Task: estimate the r²SCAN result for ordered Hf₀.₂₅Zr₀.₅Ti₀.₂₅Si (Pm, no. 6).
Answer: density of states N(E) averaged over approximately EF ± 0.4 eV 0.310 states/eV per atom

Task: estimate the PBE result for a neutral N-site vacancy (VN) in anti-rutile dititanium nitride (cell size N_atoms = 24).
Answer: density of states N(E) averaged over approximately EF ± 0.4 eV 0.636 states/eV per atom

Q: What does PBEsol give for a substitutional Cd impurity at the Cu site (CdCu) (next to 8 Al and 3 Co) in CoNiCu₂Al₆ (P3m1, no. 156) (1 of 6 replaced)?
A: The density of states N(E) averaged over approximately EF ± 0.4 eV is 0.220 states/eV per atom.

Task: estimate the PBEsol result for Nb₄V₂C₃N₃(100) surface (C2/m, no. 12) (film thickness 13.7 Å).
Answer: average nearest-neighbor distance 2.059 Å, distance between the top and bottom atomic planes of the slab 12.17 Å and minimum interatomic distance 1.923 Å

In experiments on CdSe (P63mc), the electron affinity is 4.95 eV (approximate value).
Q: What does HSE06@PBE give for zinc-blende cadmium selenide(110) surface (film thickness 6.6 Å)?
A: The EA is 4.03 eV.

Q: What does r²SCAN give for a neutral In-site vacancy (VIn) (site 1 of 2) in YIn₂GaO₆ (R3, no. 146) (cell size N_atoms = 40)?
A: The theoretical largest energy gap near the Fermi level is 1.833 eV and the theoretical energy gap between occupied and unoccupied states is 0.303 eV.

As measured, HgIn2Te4 (I-4) has a band gap of 0.86 eV (defect chalcopyrite, 298 K, structure assignment uncertain).
Task: estimate the PBEsol result for defect chalcopyrite HgIn₂Te₄ (I-4, no. 82).
Answer: theoretical largest energy gap near the Fermi level 0.479 eV and theoretical energy gap between occupied and unoccupied states 0.479 eV

Task: estimate the SCAN result for CoAlO₃ (R-3, no. 148).
Answer: theoretical direct band gap 2.574 eV

Q: What does HSE06@PBE give for KAlMo₂O₈ (potassium aluminum molybdate) (P-3m1, no. 164)?
A: The theoretical Eg is 5.79 eV.

Task: estimate the r²SCAN result for a neutral Zr-on-Hf antisite (ZrHf) in Zr₂HfSiO₈ (Cmmm, no. 65) (pure-element reservoirs, 48-atom supercell).
Answer: defect formation energy 0.20 eV

Task: estimate the MACE-MPA-0 (machine-learned potential) result for Sr₂MgIn₃Ag₂ (I4mm, no. 107).
Answer: highest Γ-point phonon frequency of the simulation cell 181.2 cm⁻¹ and energy of mixing ΔE_mix (reference states: SrMg₂Ag and SrIn₂Ag, both in space group P4/mmm) -10.20 meV/atom

Task: estimate the r²SCAN result for ordered Cd₀.₅Hg₀.₅S₀.₅Se₀.₅(11-20) surface (R3m, no. 160) (film thickness 8.5 Å) (remark: doubtful: it includes the strain energy of another functional's geometry).
Answer: surface energy γ 0.27 J/m^2

Task: estimate the PBEsol result for a neutral B interstitial in Hf2Ta3NbN6 (P-6m2) (48-atom cell).
Answer: maximum change in position of a host atom 1.546 Å

Task: estimate the PBE result for FeNi₂LiAl₂ (Pm, no. 6).
Answer: average distance from Li to its 14 nearest neighbors 2.684 Å

Task: estimate the rev-vdW-DF2 result for a neutral W-on-Te antisite (WTe) in ordered WSe₁.₅Te₀.₅ (P3m1, no. 156) (cell size N_atoms = 24).
Answer: average outward breathing displacement of the defect's nearest neighbours -0.185 Å and maximum change in position of a host atom 0.206 Å

Q: What does r²SCAN give for a substitutional Pd impurity at the Ni site (PdNi) (next to 4 Co, 4 Fe and 4 Ni) in MnFeCo₃Ni₃ (P4mm, no. 99) (doped with 8.33% palladium)?
A: The a is 3.550 Å, the unit-cell parameter c is 7.194 Å, the doped-site bond distance d_avg, averaged over the 12 nearest neighbours is 2.561 Å and the change in average atomic volume is 1.528 %.

Q: What does LDA give for a nanosheet of epsilon-gallium telluride (2L)?
A: The energy of cleavage is 0.16 J/m^2.

Q: What does PBEsol give for a (100) surface slab of InSb (indium antimonide) (~14 Å thick)?
A: The vacuum work function is 4.33 eV.

Task: estimate the LDA result for In₃PAs₂(100) surface (C2, no. 5) (film thickness 18.9 Å).
Answer: average nearest-neighbor distance 2.547 Å, distance between the top and bottom atomic planes of the slab 17.48 Å and minimum interatomic distance 2.492 Å

Q: What does PBEsol give for the (11-20) surface of CaZnO2 (R-3m) (4.8 Å film)?
A: The ionisation energy is 3.97 eV.

Q: What does PBE give for ordered Cd₀.₂₅Zn₀.₇₅O (P3m1, no. 156)?
A: The ΔEf is -1.28 eV/atom.

Task: estimate the r²SCAN result for ZrNb₃B₈ (P6/mmm, no. 191).
Answer: a 6.235 Å and unit-cell parameter c 3.377 Å

Q: What does PBE give for Mg₂ZnO₃ (Cmc2₁, no. 36)?
A: The average distance from Mg to its 4 nearest neighbors is 1.988 Å.

Task: estimate the PBE result for a neutral N-site vacancy (VN) (site 1 of 2) in ordered Ga₀.₅Al₀.₅N (Pmc2₁, no. 26) (pure-element reservoirs, 32-atom supercell).
Answer: defect formation energy 4.58 eV